DFT results

We ran DFT-LDA on the Zn2HgS3 (1 0 0) surface in Imm2 (3.9 Å thick) (remark: doubtful: it includes the strain energy of another functional's geometry) and found that its surface energy is 0.51 J/m^2.

When the Ru5NbTa2Ti2 (1 0 1) surface in P4/mmm (12.0 Å thick) is calculated with HISS (remark: doubtful: it includes the strain energy of another functional's geometry), the surface energy is 3.16 J/m^2.

We ran r²SCAN+SOC on the (110) surface of CaLaZn in I4mm (12.7 Å film) (remark: doubtful: it includes the strain energy of another functional's geometry) and found that its surface energy is 0.72 J/m^2.

When the Ti5Ge (1 0 0) surface in Cmmm (3.9 Å thick) is calculated with r²SCAN+SOC (remark: doubtful: it includes the strain energy of another functional's geometry), the surface energy is 1.76 J/m^2.

When the (110) surface of RuNi2Cu2Al5 in P4/mmm (4.2 Å film) is calculated with PET-OMat-S (machine-learned potential), the surface energy is 1.51 J/m^2.

Experiment gives Cu0.2Au0.8 (alloy) a mean surface energy of 1.14 J/m² (1123 K). We ran DFT-LDA on the CuAu4 (1 0 1) surface in I4/mmm (5.7 Å thick) (remark: doubtful: it includes the strain energy of another functional's geometry) and found that its surface energy is 1.62 J/m^2.

When the IrRuSrSi2 (1 0 0) surface in I-4m2 (12.5 Å thick) is calculated with HSE06 hybrid DFT (remark: doubtful: it includes the strain energy of another functional's geometry), the surface energy is 1.92 J/m^2.

When the (010) surface of Sc2Pt4AlSi in Amm2 (8.8 Å film) is calculated with r2SCAN meta-GGA, the surface energy is 1.86 J/m^2.

When the Ga4Ir2Sc3 (1 0 0) surface in C2/m (8.5 Å thick) is calculated with DFT (PBEsol), the surface energy is 1.68 J/m^2.

When the AuPt5V4 (1 1 0) surface in P4/mmm (3.8 Å thick) is calculated with HSE06 hybrid DFT (remark: doubtful: it includes the strain energy of another functional's geometry), the surface energy is 2.40 J/m^2.

When the Pd2Y3 (1 0 0) surface in P4/mbm (7.7 Å thick) is calculated with r²SCAN+D3(BJ), the surface energy is 1.47 J/m^2.

We ran HSE06 hybrid DFT on the (001) surface of TiTaSb in I4/mmm (21.4 Å film) (remark: doubtful: it includes the strain energy of another functional's geometry) and found that its surface energy is 0.88 J/m^2.

We ran HISS on the AlZnCuPd (1 1 0) surface in P4mm (6.4 Å thick) (remark: doubtful: it includes the strain energy of another functional's geometry) and found that its surface energy is 1.30 J/m^2.

When the (11-20) surface of V4AgGaC2 in P-6m2 (7.2 Å film) is calculated with r2SCAN meta-GGA, the surface energy is 2.72 J/m^2.

We ran PBEsol+D3(BJ) on the GaSiO3 (11-20) surface in P-31m (9.4 Å thick) (remark: doubtful: it includes the strain energy of another functional's geometry) and found that its surface energy is 1.49 J/m^2.

When the AlCu5Co (1 0 0) surface in I4mm (5.2 Å thick) is calculated with DFT (PBEsol) (remark: doubtful: the cells may differ in a second way, such as a distortion that only some of them made, so their differences needn't come from the stated change), the surface energy is 1.74 J/m^2.

When the (110) surface of NbPtSi in Pnma (6.6 Å film) is calculated with HSE06 hybrid DFT (remark: doubtful: it includes the strain energy of another functional's geometry), the surface energy is 2.41 J/m^2.

When the rhombohedral polonium (0001) surface (12.6 Å thick) is calculated with HSE12 (remark: doubtful: it includes the strain energy of another functional's geometry), the surface energy is 0.54 J/m^2.

We ran r²SCAN+rVV10 on the AlCoVTi (1 1 0) surface in F-43m (10.5 Å thick) and found that its surface energy is 2.64 J/m^2.

When the Al6Ni5Pt (0 1 0) surface in Cmmm (18.5 Å thick) is calculated with HISS (remark: doubtful: it includes the strain energy of another functional's geometry), the surface energy is 1.85 J/m^2.

We ran MACE-MPA-0 (machine-learned potential) on the Cu2GeO3 (0 1 0) surface in Cc (10.6 Å thick) and found that its surface energy is 0.58 J/m^2.

When the W2VGeSi5 (0 1 0) surface in Fmm2 (6.8 Å thick) is calculated with r2SCAN meta-GGA, the surface energy is 2.43 J/m^2.

We ran r²SCAN+rVV10 on the D019 Ir3W (0001) surface (8.8 Å thick) and found that its surface energy is 3.17 J/m^2.

We ran PET-OMat-S (machine-learned potential) on the Cu5Au2Pd4 (1 0 0) surface in C2/m (12.8 Å thick) and found that its surface energy is 1.50 J/m^2.

When the NiCo2Fe (1 1 0) surface in P4mm (5.2 Å thick) is calculated with HISS (remark: doubtful: it includes the strain energy of another functional's geometry), the surface energy is 1.47 J/m^2.

When the CsH2N (1 1 0) surface in P21/m (9.6 Å thick) is calculated with r2SCAN meta-GGA, the surface energy is 0.07 J/m^2.

When the (100) surface of Zr6MoAg in C2/m (11.6 Å film) is calculated with r²SCAN+SOC (remark: doubtful: it includes the strain energy of another functional's geometry), the surface energy is 1.62 J/m^2.

When the MoTiGe4 (1 1 0) surface in F222 (6.4 Å thick) is calculated with HSE06 hybrid DFT (remark: doubtful: it includes the strain energy of another functional's geometry), the surface energy is 1.28 J/m^2.

We ran MACE-MPA-0 (machine-learned potential) on the CuO2Br (11-20) surface in R-3m (9.4 Å thick) and found that its surface energy is 0.23 J/m^2.

When the La2AsSb (11-20) surface in P63/mmc (6.6 Å thick) is calculated with HSE06 hybrid DFT (remark: doubtful: it includes the strain energy of another functional's geometry), the surface energy is 1.00 J/m^2.

When the Sn2Pd3Mg2 (11-20) surface in R3m (11.2 Å thick) is calculated with HSE06 hybrid DFT (remark: doubtful: it includes the strain energy of another functional's geometry), the surface energy is 1.00 J/m^2.

When the Mn2YSi (11-20) surface in R3m (5.8 Å thick) is calculated with DFT (PBEsol) (remark: doubtful), the surface energy is 2.15 J/m^2.